Simulation summary

Calculations on triclinic Cu29Se16 in P1, #1 with PET-MAD corrected by r2SCAN, by classical dynamics (remark: from a line fitted to a curved Arrhenius plot) yield an activation energy of Cu's diffusion in the perfect crystal, in dynamics under a potential corrected by DFT of 0.25 eV.